Simulation summary

[r²SCAN+SOC] Zn3La2Ca [No. 123]: DOS near E_F (about ±0.2 eV) = 0.757 states/eV per atom
[r2SCAN] Sr3Al2As4 [C2/c], at 0.5 GPa: static relative permittivity = 15.3